Computed values

PBEsol+SOC predicts that Au₃Hf (Pmmn) has a ħω_ph at 50% of cumulative ρ(77 K) of 8.8 meV.

r²SCAN predicts that Cu3Sn4O12 (Im-3) (remark: has imaginary modes; may be too low, without LO-TO splitting) has a maximum phonon frequency of 696 cm⁻¹.